Relaxed structures from a DFT study of Cu substituting for Si at the coincidence interface of Si-terminated CoSi2(111) with Si-terminated 3C-SiC(111)

They can include metastable forms and reference structures, such as a clean host or a free molecule. Learned potentials proposed many of the starting structures, and made any amorphous part.

A slab (C52Co36CuSi123, net moment 1 μB), relaxed in r2SCAN with the first 53 atoms held:
212
Lattice="11.2757 0 0 -5.6379 9.765 0 0 0 33.52" pbc="T T F"
Si 0.004 0 13.895
Si 6.061 1.487 14.012
Si 0.769 2.977 14.017
Si 3.901 3.776 14.012
Si 6.963 4.503 14.012
Si -1.332 5.278 14.03
Si 1.738 5.97 14.03
Si -3.438 7.615 14.017
Si -0.395 8.283 14.03
Si 2.681 8.939 14.017
Si 2.999 0.852 14.07
Si 9.044 2.168 14.07
Si 4.882 6.745 14.07
C 9.593 0.386 14.632
C 1.181 1.268 14.632
C -0.994 3.494 14.591
C 2.13 4.197 14.561
C -3.062 5.826 14.561
C 3.115 7.154 14.591
C 6.151 8.112 14.632
C -2.11 8.883 14.591
C 0.944 9.508 14.561
C 4.352 2.074 14.696
C 7.309 2.729 14.696
C 5.264 4.963 14.696
C 0.004 6.51 14.671
Si 5.642 3.255 16.244
Si 0.004 0 16.348
Si -1.45 3.329 16.417
Si 2.08 3.745 16.365
Si -3.429 6.095 16.365
Si 3.485 6.842 16.417
Si -2.024 9.36 16.417
Si 1.361 9.69 16.365
Si 0.004 6.51 16.596
Co 0.56 2.131 16.913
Co 3.724 2.077 16.869
Co 7.621 2.183 16.869
Co 5.58 5.505 16.869
Co -4.067 8.218 16.913
Co 3.518 9.182 16.913
Co -1.726 5.23 17.536
Co 1.977 5.653 17.536
Co -0.24 8.648 17.536
Si 2.005 0.775 17.835
Si 9.608 1.346 17.835
Si 5.312 7.645 17.835
Si 5.624 1.184 17.851
Si 0.259 4.25 17.872
Si 3.857 4.306 17.851
Si 7.444 4.276 17.851
Si -2.081 7.419 17.872
Si 1.834 7.861 17.872
Si 3.037 0.752 6.504
Si 6.074 1.502 6.512
Si 9.109 2.252 6.503
Si 0.878 3.01 6.504
Si 3.914 3.759 6.513
Si 6.946 4.509 6.514
Si -1.298 5.26 6.5
Si 1.74 6.007 6.501
Si 4.776 6.758 6.506
Si -3.462 7.508 6.505
Si -0.429 8.263 6.5
Si 2.599 9.009 6.505
Si 5.637 9.764 6.504
C 9.538 0.496 7.092
C 1.3 1.254 7.091
C 4.338 2.002 7.103
C 7.377 2.754 7.103
C -0.861 3.506 7.087
C 2.179 4.259 7.102
C 5.214 5.01 7.108
C -3.026 5.757 7.105
C 0.006 6.509 7.09
C 3.041 7.257 7.092
C 6.08 8.011 7.093
C -2.161 8.764 7.091
C 0.868 9.514 7.103
Si 9.538 0.494 8.994
Si 1.3 1.259 8.994
Si 4.335 2.005 9.007
Si 7.377 2.749 9.007
Si -0.864 3.506 8.991
Si 2.174 4.264 9.006
Si 5.214 5.011 9.01
Si -3.023 5.756 9.007
Si 0.005 6.51 8.994
Si 3.04 7.258 8.994
Si 6.084 8.012 8.995
Si -2.161 8.765 8.994
Si 0.865 9.51 9.006
C 4.766 0.251 9.623
C 7.804 0.992 9.617
C -0.443 1.754 9.595
C 2.599 2.514 9.616
C 5.641 3.255 9.615
C 8.682 3.998 9.622
C 0.434 4.76 9.608
C 3.479 5.516 9.624
C 6.522 6.261 9.618
C -1.725 7.013 9.61
C 1.305 7.757 9.61
C 4.345 8.502 9.597
C -3.891 9.274 9.596
Si 4.756 0.255 11.525
Si 7.801 0.972 11.515
Si -0.453 1.753 11.487
Si 2.584 2.526 11.515
Si 5.642 3.255 11.508
Si 8.683 3.988 11.525
Si 0.425 4.761 11.507
Si 3.486 5.522 11.525
Si 6.54 6.268 11.516
Si -1.722 7.02 11.508
Si 1.308 7.75 11.508
Si 4.352 8.493 11.488
Si -3.887 9.284 11.487
C 0.004 0 12.04
C 3.018 0.794 12.146
C 6.059 1.499 12.123
C 9.085 2.214 12.146
C 0.829 3.007 12.113
C 3.912 3.772 12.123
C 6.954 4.494 12.123
C -1.302 5.266 12.13
C 1.734 6.001 12.13
C 4.822 6.758 12.146
C -3.442 7.547 12.114
C -0.421 8.263 12.131
C 2.625 8.977 12.113
Si 0.162 2.136 19.313
Si 3.753 2.133 19.29
Si 7.549 2.178 19.301
Si 5.611 5.444 19.303
Si -3.863 8.552 19.315
Si 3.702 8.829 19.316
Si 1.87 5.361 19.683
Si -1.934 5.46 19.685
Si 0.052 8.693 19.685
Co 1.942 0.956 20.081
Co 5.679 1.13 20.119
Co 9.475 1.199 20.087
Co 3.781 4.274 20.123
Co 7.446 4.343 20.135
Co 5.499 7.603 20.089
Co -0.041 4.29 20.156
Co 1.933 7.575 20.156
Co -1.901 7.651 20.171
Si 7.588 0.059 20.942
Si 1.898 3.153 20.927
Si 7.422 6.536 20.942
Si -5.637 9.763 20.924
Si 3.809 0.042 20.988
Si 5.635 3.249 20.964
Si 9.33 3.276 21
Si 3.768 6.441 21
Si -0.005 6.502 21.009
Si 1.87 1.046 22.441
Si 9.417 1.099 22.446
Si 5.611 7.593 22.448
Si 5.669 1.08 22.464
Si -0.012 4.325 22.493
Si 3.76 4.331 22.469
Si 7.501 4.336 22.486
Si -1.884 7.6 22.505
Si 1.889 7.583 22.491
Co 1.838 3.245 23.209
Co 7.505 6.513 23.22
Co 1.909 9.755 23.222
Co 5.629 9.751 23.228
Co 5.666 3.257 23.259
Co 9.382 3.262 23.26
Co -0.007 6.498 23.257
Co 3.756 6.492 23.266
Co -1.862 9.742 23.261
Si -0.024 2.158 24.037
Cu 3.749 2.175 23.974
Si 7.536 2.152 24.045
Si 5.641 5.432 24.046
Si -3.766 8.669 24.035
Si -1.889 5.429 24.066
Si 1.866 5.416 24.056
Si 0.025 8.66 24.052
Si 3.762 8.662 24.057
Si 1.851 3.257 25.546
Si 7.515 6.501 25.541
Si 1.894 9.745 25.537
Si 5.626 9.747 25.54
Si 9.395 3.249 25.56
Si 5.661 3.257 25.584
Si -0.002 6.496 25.555
Si 3.753 6.509 25.561
Si -1.876 9.714 25.579
Co -0.003 2.148 26.326
Co 7.516 2.145 26.334
Co 3.754 2.152 26.258
Co 1.88 5.41 26.349
Co 5.635 5.419 26.336
Co -3.772 8.668 26.325
Co 0.018 8.669 26.345
Co -1.888 5.418 26.36
Co 3.758 8.673 26.357
Si 1.879 1.073 26.946
Si 5.633 1.072 26.962
Si 9.396 1.077 27.002
Si -0.003 4.322 26.997
Si 3.755 4.32 26.958
Si 7.514 4.324 26.991
Si -1.879 7.592 26.999
Si 1.883 7.576 27.022
Si 5.633 7.582 27.001

A slab (C52Co36CuSi123, net moment 12.7 μB), relaxed in r2SCAN with the first 53 atoms held:
212
Lattice="11.2757 0 0 -5.6379 9.765 0 0 0 33.52" pbc="T T F"
Si 0.004 0 13.895
Si 6.061 1.487 14.012
Si 0.769 2.977 14.017
Si 3.901 3.776 14.012
Si 6.963 4.503 14.012
Si -1.332 5.278 14.03
Si 1.738 5.97 14.03
Si -3.438 7.615 14.017
Si -0.395 8.283 14.03
Si 2.681 8.939 14.017
Si 2.999 0.852 14.07
Si 9.044 2.168 14.07
Si 4.882 6.745 14.07
C 9.593 0.386 14.632
C 1.181 1.268 14.632
C -0.994 3.494 14.591
C 2.13 4.197 14.561
C -3.062 5.826 14.561
C 3.115 7.154 14.591
C 6.151 8.112 14.632
C -2.11 8.883 14.591
C 0.944 9.508 14.561
C 4.352 2.074 14.696
C 7.309 2.729 14.696
C 5.264 4.963 14.696
C 0.004 6.51 14.671
Si 5.642 3.255 16.244
Si 0.004 0 16.348
Si -1.45 3.329 16.417
Si 2.08 3.745 16.365
Si -3.429 6.095 16.365
Si 3.485 6.842 16.417
Si -2.024 9.36 16.417
Si 1.361 9.69 16.365
Si 0.004 6.51 16.596
Co 0.56 2.131 16.913
Co 3.724 2.077 16.869
Co 7.621 2.183 16.869
Co 5.58 5.505 16.869
Co -4.067 8.218 16.913
Co 3.518 9.182 16.913
Co -1.726 5.23 17.536
Co 1.977 5.653 17.536
Co -0.24 8.648 17.536
Si 2.005 0.775 17.835
Si 9.608 1.346 17.835
Si 5.312 7.645 17.835
Si 5.624 1.184 17.851
Si 0.259 4.25 17.872
Si 3.857 4.306 17.851
Si 7.444 4.276 17.851
Si -2.081 7.419 17.872
Si 1.834 7.861 17.872
Si 0.004 0 6.501
Si 3.041 0.754 6.501
Si 6.074 1.503 6.509
Si 9.109 2.253 6.501
Si 0.873 3.01 6.5
Si 3.909 3.757 6.509
Si 6.944 4.505 6.509
Si -1.298 5.259 6.496
Si 1.739 6.008 6.496
Si 4.776 6.759 6.501
Si -3.462 7.508 6.5
Si -0.428 8.263 6.496
Si 2.602 9.013 6.5
C 9.542 0.498 7.093
C 1.304 1.256 7.093
C 4.339 2.004 7.105
C 7.377 2.753 7.105
C -0.864 3.507 7.09
C 2.174 4.26 7.102
C 5.21 5.009 7.105
C -3.029 5.756 7.102
C 0.004 6.51 7.09
C 3.039 7.26 7.09
C 6.08 8.012 7.093
C -2.162 8.764 7.091
C 0.868 9.514 7.102
Si 9.54 0.495 8.995
Si 1.302 1.26 8.995
Si 4.336 2.006 9.009
Si 7.377 2.749 9.009
Si -0.865 3.507 8.993
Si 2.172 4.265 9.006
Si 5.213 5.011 9.009
Si -3.024 5.756 9.006
Si 0.004 6.51 8.994
Si 3.039 7.259 8.993
Si 6.084 8.012 8.995
Si -2.162 8.765 8.994
Si 0.865 9.51 9.006
C 4.766 0.251 9.622
C 7.804 0.991 9.617
C -0.441 1.755 9.596
C 2.6 2.515 9.616
C 5.642 3.255 9.615
C 8.682 3.999 9.622
C 0.433 4.761 9.609
C 3.478 5.516 9.622
C 6.522 6.26 9.617
C -1.726 7.013 9.609
C 1.305 7.757 9.609
C 4.345 8.502 9.596
C -3.891 9.274 9.596
Si 4.756 0.255 11.525
Si 7.802 0.972 11.515
Si -0.453 1.754 11.487
Si 2.584 2.527 11.515
Si 5.642 3.255 11.508
Si 8.683 3.988 11.525
Si 0.426 4.761 11.507
Si 3.487 5.523 11.525
Si 6.54 6.268 11.515
Si -1.722 7.02 11.507
Si 1.308 7.75 11.507
Si 4.352 8.493 11.487
Si -3.887 9.284 11.487
C 0.004 0 12.04
C 3.018 0.794 12.145
C 6.059 1.5 12.122
C 9.085 2.214 12.145
C 0.83 3.008 12.112
C 3.913 3.772 12.122
C 6.954 4.495 12.123
C -1.302 5.266 12.13
C 1.734 6.001 12.13
C 4.822 6.758 12.145
C -3.442 7.547 12.113
C -0.42 8.263 12.13
C 2.625 8.977 12.113
Si 3.768 2.146 19.298
Si 0.176 2.152 19.323
Si 7.554 2.192 19.307
Si 5.628 5.448 19.298
Si -3.847 8.565 19.307
Si 3.722 8.823 19.322
Si 1.908 5.374 19.683
Si -1.896 5.468 19.681
Si 0.103 8.729 19.676
Co 1.965 0.969 20.1
Co 9.486 1.2 20.059
Co 3.808 4.281 20.133
Co 7.479 4.371 20.141
Co 5.536 7.602 20.1
Co -1.853 7.677 20.097
Co 5.684 1.151 20.154
Co -0.009 4.321 20.175
Co 1.955 7.585 20.18
Si 0.012 0.01 20.898
Si 7.617 0.082 20.922
Si 1.928 3.171 20.945
Si 7.455 6.552 20.935
Si 3.825 0.054 21.009
Si 5.658 3.273 20.99
Si 9.365 3.271 20.97
Si 3.795 6.445 21.002
Si 0.03 6.521 21.006
Si -1.871 7.611 22.337
Si 9.446 1.111 22.399
Si 5.62 7.599 22.449
Si 1.916 1.073 22.45
Si 5.672 1.119 22.492
Si 0.035 4.323 22.497
Si 3.793 4.325 22.471
Si 7.518 4.334 22.479
Si 1.94 7.591 22.499
Co -0.006 0.023 23.193
Co 7.599 0.031 23.193
Co -1.862 3.23 23.233
Co 1.911 3.241 23.234
Co -3.695 6.553 23.25
Co 5.66 3.264 23.285
Co -0.032 6.546 23.293
Co 3.785 6.485 23.28
Co -1.838 9.701 23.32
Si -1.866 5.308 23.938
Si -3.853 8.746 23.918
Si 0.167 8.751 23.924
Si 0.017 2.168 24.023
Si 7.554 2.171 24.038
Si 3.794 8.681 24.023
Si 3.785 2.171 24.074
Si 1.902 5.413 24.073
Si 5.664 5.429 24.077
Cu -1.844 7.603 24.872
Si -1.85 3.282 25.549
Si -5.591 9.76 25.527
Si 1.901 9.763 25.532
Si 3.79 0.151 25.646
Si 1.918 3.263 25.554
Si 5.656 3.271 25.59
Si 0.155 6.439 25.62
Si 7.426 6.446 25.587
Si 3.788 6.493 25.577
Co -1.853 5.504 26.194
Co -3.672 8.65 26.171
Co -0.02 8.653 26.173
Co 0.016 2.162 26.304
Co 7.562 2.163 26.319
Co 3.792 8.702 26.303
Co 3.784 2.226 26.402
Co 1.942 5.399 26.411
Co 5.65 5.418 26.414
Si 1.867 1.096 26.943
Si 5.708 1.098 26.948
Si 9.431 1.086 26.949
Si 1.943 7.625 26.943
Si 5.644 7.637 26.934
Si 0.018 4.299 26.954
Si 7.565 4.305 26.952
Si 3.8 4.356 27.117

A slab (C52Co36CuSi123, net moment 12.7 μB), relaxed in r2SCAN with the first 53 atoms held:
212
Lattice="11.2757 0 0 -5.6379 9.765 0 0 0 33.52" pbc="T T F"
Si 0.004 0 13.895
Si 6.061 1.487 14.012
Si 0.769 2.977 14.017
Si 3.901 3.776 14.012
Si 6.963 4.503 14.012
Si -1.332 5.278 14.03
Si 1.738 5.97 14.03
Si -3.438 7.615 14.017
Si -0.395 8.283 14.03
Si 2.681 8.939 14.017
Si 2.999 0.852 14.07
Si 9.044 2.168 14.07
Si 4.882 6.745 14.07
C 9.593 0.386 14.632
C 1.181 1.268 14.632
C -0.994 3.494 14.591
C 2.13 4.197 14.561
C -3.062 5.826 14.561
C 3.115 7.154 14.591
C 6.151 8.112 14.632
C -2.11 8.883 14.591
C 0.944 9.508 14.561
C 4.352 2.074 14.696
C 7.309 2.729 14.696
C 5.264 4.963 14.696
C 0.004 6.51 14.671
Si 5.642 3.255 16.244
Si 0.004 0 16.348
Si -1.45 3.329 16.417
Si 2.08 3.745 16.365
Si -3.429 6.095 16.365
Si 3.485 6.842 16.417
Si -2.024 9.36 16.417
Si 1.361 9.69 16.365
Si 0.004 6.51 16.596
Co 0.56 2.131 16.913
Co 3.724 2.077 16.869
Co 7.621 2.183 16.869
Co 5.58 5.505 16.869
Co -4.067 8.218 16.913
Co 3.518 9.182 16.913
Co -1.726 5.23 17.536
Co 1.977 5.653 17.536
Co -0.24 8.648 17.536
Si 2.005 0.775 17.835
Si 9.608 1.346 17.835
Si 5.312 7.645 17.835
Si 5.624 1.184 17.851
Si 0.259 4.25 17.872
Si 3.857 4.306 17.851
Si 7.444 4.276 17.851
Si -2.081 7.419 17.872
Si 1.834 7.861 17.872
Si 0.004 0 6.501
Si 3.04 0.754 6.501
Si 6.074 1.503 6.509
Si 9.109 2.253 6.501
Si 0.873 3.01 6.5
Si 3.908 3.757 6.509
Si 6.944 4.505 6.509
Si -1.298 5.259 6.496
Si 1.738 6.008 6.496
Si 4.776 6.759 6.501
Si -3.462 7.508 6.5
Si -0.429 8.263 6.496
Si 2.601 9.013 6.5
C 9.542 0.498 7.092
C 1.304 1.256 7.092
C 4.339 2.004 7.105
C 7.377 2.752 7.105
C -0.865 3.507 7.09
C 2.173 4.26 7.101
C 5.21 5.009 7.105
C -3.029 5.756 7.101
C 0.004 6.51 7.09
C 3.039 7.26 7.09
C 6.079 8.011 7.092
C -2.162 8.764 7.09
C 0.868 9.514 7.101
Si 9.54 0.494 8.995
Si 1.302 1.26 8.995
Si 4.336 2.006 9.009
Si 7.377 2.749 9.008
Si -0.866 3.507 8.993
Si 2.172 4.265 9.006
Si 5.213 5.011 9.009
Si -3.024 5.755 9.006
Si 0.004 6.51 8.994
Si 3.039 7.259 8.993
Si 6.083 8.011 8.995
Si -2.162 8.764 8.993
Si 0.864 9.51 9.006
C 4.766 0.251 9.622
C 7.804 0.991 9.616
C -0.442 1.755 9.595
C 2.599 2.515 9.616
C 5.642 3.255 9.615
C 8.681 3.999 9.622
C 0.433 4.761 9.608
C 3.478 5.516 9.622
C 6.522 6.26 9.616
C -1.726 7.013 9.608
C 1.304 7.757 9.608
C 4.344 8.502 9.595
C -3.891 9.274 9.595
Si 4.756 0.255 11.525
Si 7.801 0.972 11.515
Si -0.453 1.754 11.487
Si 2.584 2.527 11.515
Si 5.642 3.255 11.508
Si 8.683 3.988 11.525
Si 0.425 4.761 11.507
Si 3.487 5.522 11.525
Si 6.54 6.267 11.515
Si -1.722 7.02 11.507
Si 1.308 7.75 11.507
Si 4.351 8.493 11.487
Si -3.887 9.284 11.487
C 0.004 0 12.039
C 3.018 0.794 12.144
C 6.059 1.499 12.122
C 9.085 2.214 12.144
C 0.829 3.007 12.112
C 3.913 3.772 12.122
C 6.954 4.495 12.122
C -1.302 5.266 12.13
C 1.734 6.001 12.13
C 4.822 6.758 12.144
C -3.442 7.547 12.112
C -0.421 8.263 12.13
C 2.625 8.976 12.112
Si 0.162 2.142 19.317
Si 3.762 2.139 19.3
Si 7.551 2.186 19.299
Si 5.616 5.444 19.3
Si -3.857 8.559 19.316
Si 3.708 8.831 19.317
Si 1.889 5.358 19.681
Si -1.937 5.457 19.681
Si 0.06 8.724 19.681
Co 1.946 0.964 20.087
Co 5.686 1.156 20.145
Co 9.475 1.201 20.087
Co -0.037 4.301 20.144
Co 3.799 4.271 20.143
Co 7.444 4.346 20.143
Co 1.937 7.581 20.143
Co 5.506 7.604 20.086
Co -1.889 7.655 20.144
Si 0.004 0.002 20.911
Si 7.594 0.066 20.939
Si 1.903 3.162 20.939
Si 7.43 6.543 20.939
Si 3.816 0.047 20.995
Si 5.643 3.258 21.033
Si 9.338 3.28 20.993
Si 3.773 6.447 20.992
Si 0.004 6.512 20.991
Si 1.895 1.061 22.449
Si 9.423 1.105 22.448
Si 5.62 7.604 22.448
Si 5.659 1.093 22.488
Si 0.001 4.335 22.473
Si 3.763 4.328 22.487
Si 7.513 4.35 22.488
Si -1.874 7.606 22.473
Si 1.894 7.595 22.471
Co 0.008 0.002 23.215
Co 1.869 3.242 23.216
Co -3.755 6.535 23.216
Co 0.007 6.512 23.237
Co 1.908 9.758 23.216
Co -1.875 3.271 23.255
Co 5.644 3.258 23.305
Co 3.754 6.502 23.253
Co -1.857 9.762 23.256
Si -0.002 2.167 24.033
Si 3.736 2.158 24.037
Si 7.551 2.154 24.037
Si -1.873 5.444 24.042
Si 1.872 5.418 24.042
Si 5.647 5.461 24.037
Si -3.751 8.692 24.033
Si 0.022 8.674 24.044
Si 3.775 8.677 24.033
Si 0.01 0.001 25.518
Si 1.866 3.252 25.534
Si -3.742 6.532 25.533
Si 0.008 6.511 25.525
Si 1.902 9.75 25.533
Si -1.855 3.259 25.553
Si 3.755 6.526 25.551
Si -1.876 9.749 25.553
Cu 5.646 3.257 25.657
Co 0.008 2.158 26.324
Co 3.739 2.159 26.32
Co 7.548 2.153 26.321
Co -1.864 5.439 26.333
Co 1.873 5.427 26.333
Co 5.651 5.458 26.319
Co -3.761 8.688 26.325
Co 0.017 8.668 26.335
Co 3.779 8.689 26.324
Si 5.646 1.043 26.959
Si 1.897 1.093 26.971
Si 9.395 1.093 26.971
Si 0.004 4.335 26.984
Si 3.731 4.363 26.957
Si 7.562 4.362 26.956
Si -1.873 7.604 26.986
Si 1.897 7.596 26.986
Si 5.644 7.587 26.971

A slab (C52Co36CuSi123, net moment 12.7 μB), relaxed in r2SCAN with the first 53 atoms held:
212
Lattice="11.2757 0 0 -5.6379 9.765 0 0 0 33.52" pbc="T T F"
Si 0.004 0 13.895
Si 6.061 1.487 14.012
Si 0.769 2.977 14.017
Si 3.901 3.776 14.012
Si 6.963 4.503 14.012
Si -1.332 5.278 14.03
Si 1.738 5.97 14.03
Si -3.438 7.615 14.017
Si -0.395 8.283 14.03
Si 2.681 8.939 14.017
Si 2.999 0.852 14.07
Si 9.044 2.168 14.07
Si 4.882 6.745 14.07
C 9.593 0.386 14.632
C 1.181 1.268 14.632
C -0.994 3.494 14.591
C 2.13 4.197 14.561
C -3.062 5.826 14.561
C 3.115 7.154 14.591
C 6.151 8.112 14.632
C -2.11 8.883 14.591
C 0.944 9.508 14.561
C 4.352 2.074 14.696
C 7.309 2.729 14.696
C 5.264 4.963 14.696
C 0.004 6.51 14.671
Si 5.642 3.255 16.244
Si 0.004 0 16.348
Si -1.45 3.329 16.417
Si 2.08 3.745 16.365
Si -3.429 6.095 16.365
Si 3.485 6.842 16.417
Si -2.024 9.36 16.417
Si 1.361 9.69 16.365
Si 0.004 6.51 16.596
Co 0.56 2.131 16.913
Co 3.724 2.077 16.869
Co 7.621 2.183 16.869
Co 5.58 5.505 16.869
Co -4.067 8.218 16.913
Co 3.518 9.182 16.913
Co -1.726 5.23 17.536
Co 1.977 5.653 17.536
Co -0.24 8.648 17.536
Si 2.005 0.775 17.835
Si 9.608 1.346 17.835
Si 5.312 7.645 17.835
Si 5.624 1.184 17.851
Si 0.259 4.25 17.872
Si 3.857 4.306 17.851
Si 7.444 4.276 17.851
Si -2.081 7.419 17.872
Si 1.834 7.861 17.872
Si 0.004 0 6.501
Si 3.041 0.754 6.501
Si 6.074 1.503 6.509
Si 9.109 2.253 6.501
Si 0.873 3.009 6.5
Si 3.908 3.757 6.509
Si 6.944 4.505 6.509
Si -1.298 5.259 6.496
Si 1.739 6.008 6.496
Si 4.776 6.759 6.501
Si -3.462 7.508 6.5
Si -0.428 8.263 6.495
Si 2.601 9.013 6.5
C 9.542 0.498 7.093
C 1.304 1.256 7.092
C 4.339 2.004 7.105
C 7.377 2.752 7.105
C -0.865 3.507 7.09
C 2.173 4.26 7.101
C 5.21 5.009 7.105
C -3.029 5.756 7.101
C 0.004 6.51 7.09
C 3.039 7.259 7.09
C 6.079 8.011 7.092
C -2.162 8.764 7.09
C 0.868 9.514 7.101
Si 9.54 0.494 8.995
Si 1.302 1.26 8.995
Si 4.336 2.006 9.009
Si 7.377 2.749 9.008
Si -0.865 3.507 8.993
Si 2.172 4.265 9.006
Si 5.213 5.011 9.009
Si -3.024 5.755 9.006
Si 0.004 6.51 8.994
Si 3.039 7.259 8.993
Si 6.083 8.011 8.995
Si -2.162 8.764 8.993
Si 0.865 9.51 9.006
C 4.766 0.251 9.622
C 7.804 0.991 9.616
C -0.442 1.755 9.595
C 2.599 2.515 9.616
C 5.642 3.255 9.615
C 8.681 3.999 9.622
C 0.433 4.761 9.608
C 3.478 5.516 9.622
C 6.522 6.26 9.616
C -1.726 7.013 9.609
C 1.304 7.757 9.608
C 4.345 8.502 9.595
C -3.891 9.274 9.595
Si 4.756 0.255 11.525
Si 7.802 0.972 11.515
Si -0.453 1.754 11.487
Si 2.584 2.526 11.515
Si 5.642 3.255 11.508
Si 8.683 3.988 11.525
Si 0.426 4.761 11.507
Si 3.487 5.523 11.525
Si 6.54 6.268 11.515
Si -1.722 7.02 11.507
Si 1.308 7.75 11.507
Si 4.352 8.493 11.487
Si -3.887 9.284 11.487
C 0.004 0 12.04
C 3.019 0.794 12.144
C 6.059 1.5 12.122
C 9.085 2.214 12.144
C 0.829 3.007 12.112
C 3.913 3.772 12.122
C 6.954 4.494 12.122
C -1.302 5.266 12.13
C 1.734 6.001 12.13
C 4.822 6.758 12.145
C -3.442 7.547 12.112
C -0.421 8.263 12.13
C 2.625 8.976 12.112
Si 0.167 2.138 19.312
Si 3.752 2.135 19.303
Si 7.557 2.18 19.303
Si 5.615 5.453 19.303
Si -3.864 8.555 19.312
Si 3.707 8.836 19.313
Si 1.866 5.366 19.683
Si -1.924 5.468 19.682
Si 0.059 8.703 19.683
Co 1.938 0.957 20.095
Co 5.682 1.137 20.121
Co 9.484 1.198 20.095
Co 3.782 4.283 20.119
Co 7.456 4.351 20.121
Co 5.502 7.613 20.095
Co -0.042 4.294 20.152
Co 1.941 7.582 20.152
Co -1.896 7.657 20.153
Si 0.004 0.001 20.947
Si 7.593 0.065 20.935
Si 1.899 3.161 20.934
Si 7.428 6.543 20.935
Si 3.813 0.045 20.997
Si 5.639 3.257 20.956
Si 9.335 3.279 20.997
Si 3.771 6.448 20.995
Si 0.001 6.511 21.002
Si 1.901 1.059 22.449
Si 9.416 1.112 22.449
Si 5.612 7.595 22.449
Si 5.655 1.098 22.464
Si -0.003 4.33 22.487
Si 3.768 4.324 22.464
Si 7.505 4.345 22.464
Si -1.879 7.608 22.488
Si 1.896 7.594 22.488
Co 0.005 0 23.239
Co 7.533 0.009 23.212
Co 1.885 3.241 23.211
Co 5.643 3.256 23.238
Co 0.005 6.511 23.25
Co 7.509 6.517 23.212
Co 3.793 0.01 23.258
Co 9.379 3.276 23.258
Co 3.757 6.481 23.257
Si -0.006 2.194 24.023
Si 3.764 2.173 24.031
Si 7.52 2.172 24.032
Si 5.643 5.425 24.031
Si -3.728 8.678 24.024
Si 3.747 8.66 24.023
Si -1.878 5.444 24.054
Si 1.869 5.414 24.053
Si 0.021 8.675 24.054
Si 1.89 3.268 25.529
Si 5.644 3.255 25.542
Si -3.743 6.501 25.529
Si 0.007 6.51 25.535
Si 1.872 9.763 25.53
Cu 0.006 0.001 25.601
Si -1.881 3.278 25.552
Si 3.749 6.492 25.551
Si -1.85 9.761 25.552
Co 0.007 2.197 26.309
Co 3.775 2.18 26.316
Co 7.51 2.174 26.317
Co -1.872 5.438 26.348
Co 1.875 5.42 26.348
Co 5.648 5.412 26.316
Co -3.731 8.667 26.309
Co 0.016 8.673 26.349
Co 3.741 8.668 26.308
Si 1.919 1.102 26.935
Si 9.371 1.107 26.937
Si 5.641 7.558 26.937
Si 5.644 1.081 26.978
Si -0.004 4.327 26.988
Si 3.762 4.342 26.977
Si 7.527 4.343 26.977
Si -1.883 7.61 26.988
Si 1.901 7.596 26.989
